compound	case	functional	remark	result
the reaction Al(C2H5)(Cp)* → Al(Cp)* + C2H5* on Al-terminated NiAl(100)	-	optB88-vdW//rev-vdW-DF2	this method puts whole depositions too far uphill; an adsorbate's ring lies on the surface, and has nearly left its metal	reaction energy (each species adsorbed separately) -0.38 eV
elementary step H₂O* ⟶ OH* + H* on an Ir(111) surface precovered with hexafluoroacetylacetonate at 1.9 nm⁻²	1.61 nm² cell, hfac: hexafluoroacetylacetonate	rev-vdW-DF2	not checked against measurements; the layer rearranges into a higher form than its reference, and a lower one may exist	reaction energy (each species adsorbed separately) 0.52 eV
amorphous Hf2Si2O5N2	reaction Hf-O + NH3 → Hf-NH2 + H-O of one molecule with one Hf-O bond, at one 1.96 Å bond picked for a low product, with the attacked Hf bonded to 6 O, and the leaving O to 2 Hf at an angle of 147° to the bond	PBE0-D3(BJ) on r2SCAN+rVV10 geometries	the same calculation in r2SCAN+rVV10 missed its lab check on reaction energies; a learned potential made the glass; other bonds change too; the search is unsure in glasses with a metal; the attacked bond doesn't fully break	reaction energy (from the free gas and the empty glass, negative if favourable) -1.55 eV
surface-fluorinated β-Ga₂O₃(010), 11.6 F nm⁻²	ligand transfer F* + CH3COCl → Cl* + CH3COF, which hands Cl to a top Ga atom (originally bonded to 3 F and 2 O), 1.37 nm² cell	rev-vdW-DF2//r2SCAN+rVV10	not checked against measurements; the ligand ends on another atom; the surface is metastable, as it has a lower form	reaction energy (from the separated reactants to the separated products) -0.44 eV
Si₀.₅Ge₀.₅(100)-2×1 with one Cl saturating the dangling bond of each dimer atom	etch step (*Si)SiCl3 + HCl(g) → *SiH + SiCl4(g) (HCl breaking the last Si-Si back bond; once the site has reacted with 2 HCl), at the Si that starts bonded to Cl at 2.04, Cl at 2.04, Cl at 2.04 and Si at 2.38 Å, whose 2.38 Å bond breaks, 1.22 nm² cell	r2SCAN+rVV10	not checked against measurements; includes the strain of a crowded layer; may include the relief of strain in an etched pit; one random arrangement of the alloy	reaction energy (from the separated reactants to the separated products) -1.31 eV; reaction energy (from the separated reactants to the adsorbed products, before desorption) -1.70 eV; desorption energy of the gaseous product 0.40 eV
reaction cyclo[C(CH2)CCHCHCH]* → cyclo[CCCHCHCH]* + CH2* on Si-terminated ZrSi2(021) (axes c < a < b)	-	rev-vdW-DF2	not checked against measurements	reaction energy (each species adsorbed separately) 0.23 eV
dissociation of adsorbed CH₃C(CH₂)O into adsorbed CH₂C(CH₂)O and H on Pt(111)	-	r2SCAN+rVV10//rev-vdW-DF2	not checked against measurements	reaction energy (each species adsorbed separately) -0.44 eV
the reaction C2H2* → 2 CH* on Al/Co-terminated CoAl(110) precovered with 4.4 CO per nm²	0.91 nm² cell	r2SCAN+rVV10//rev-vdW-DF2	not checked against measurements; the energy of spin polarization is rev-vdW-DF2's; the slab's lower magnetic state isn't used	reaction energy (each species adsorbed separately) 0.67 eV
Si(110) terminated with one F per outermost Si atom	etch step F(g) → F (on its neighbour Si), with the surface's Si-Si parted (the first reaction of F• near the Si-Si chain bond of (*Si)(*SiF)2SiF), 1.25 nm² cell	rev-vdW-DF2//r2SCAN+rVV10	not checked against measurements	reaction energy (from the separated reactants to the product) -3.67 eV
reaction Mo(C6H6)2* → Mo(cyclo[CCHCHCHCHCH])(C6H6)* + H* on Mo/Si-terminated tetragonal MoSi2(110)	-	r2SCAN+rVV10//rev-vdW-DF2	this method puts whole depositions too far uphill	reaction energy (each species adsorbed separately) -1.85 eV
surface reaction O₂(ads) → 2 O(ads) on O-precovered tetragonal WSi₂(112) (Si termination, 12.9 O/nm²)	1.24 nm² cell	optB88-vdW//rev-vdW-DF2	not checked against measurements; the surface itself rearranges; the layer rearranges into a higher form than its reference, and a lower one may exist; it may split as it lands; may include a further rebuilding of the surface	reaction energy (each species adsorbed separately) -4.37 eV
surface reaction CHCHCHCHCHCH(ads) + O(ads) → CHCHCHCCHCH(ads) + OH(ads) on Rh(100)	-	rev-vdW-DF2	not checked against measurements	reaction energy (each species adsorbed separately) -0.06 eV
elementary step Mo(CH₂CHCHCH₂)₂(CH₂CHCHCH)* + * → Mo(CH₂CHCHCH₂)₂* + CH₂CHCHCH* on Mo(110)	-	r2SCAN+rVV10//rev-vdW-DF2	this method puts whole depositions too far uphill	reaction energy (each species adsorbed separately) 0.13 eV
phosphosilicate glass with one P to eight Si (modelled as Si32P4O74)	reaction Si-O + H2S → Si-SH + H-O of one molecule with one Si-O bond, at one 1.62 Å bond picked as typical, with the attacked Si bonded to 4 O, and the leaving O to 2 Si at an angle of 148° to the bond	PBE0-D3(BJ) on r2SCAN+rVV10 geometries	the same calculation in r2SCAN+rVV10 missed its lab check on reaction energies; the glass is a bond-switching model	reaction energy (from the free gas and the empty glass, negative if favourable) 1.36 eV
In₂O₃ in non-crystalline form	reaction In-O + HBr → In-Br + H-O of one molecule with one In-O bond, at one 2.23 Å bond picked as typical, with the attacked In bonded to 6 O, and the leaving O to 4 In at angles of 101°, 103° and 114° to the bond	r2SCAN+rVV10	this method missed its lab check on reaction energies; a learned potential made the glass; other bonds change too; the search is unsure in glasses with a metal; the molecule falls apart with no barrier; the attacked bond doesn't fully break; the gap nearly closes, so one determinant may be unreliable	reaction energy (from the free gas and the empty glass, negative if favourable) 1.53 eV
elementary step *Al(CH₃CH(CH₂)CH₃)2Cl → *Al(CH₃CH(CH₂)CH₃)Cl + *CH₃CH(CH₂)CH₃ over the Al-terminated Ni₂Al₃ (101̄1) facet	-	r2SCAN+rVV10//rev-vdW-DF2	this method puts whole depositions too far uphill	reaction energy (each species adsorbed separately) -0.41 eV